Simulation summary

| Formula | Symmetry | Case | Functional | Result |
|---|---|---|---|---|
| monoclinic Co4Ni4Si3Ge | Pm, #6 | -1% uniaxial deformation along [010] | GFN1-xTB (tight binding) | strain energy per atom 0.195 meV atom⁻¹; uniaxial tensile stress (negative in compression) -0.672 GPa |
| orthorhombic W2RuFe3 | Ama2, #40 | (010) in-plane biaxial strain of -1% | MACE-MPA-0 (machine-learned potential) | strain energy per atom 3.431 meV atom⁻¹; avg. in-plane stress (+ = tension) -4.392 GPa |
| rhombohedral Co3NiSi8 | R-3m, #166 | (0001) in-plane biaxial strain of -3% | GFN1-xTB (tight binding) | strain energy per atom 17.64 meV atom⁻¹; avg. in-plane stress (+ = tension) -6.523 GPa |
| PbSrTa2O6 | P4/mmm | +1.5% biaxial strain in the (110) plane | PET-OMAD-S (machine-learned potential) | strain energy per atom 4.691 meV atom⁻¹; avg. in-plane stress (+ = tension) 3.734 GPa |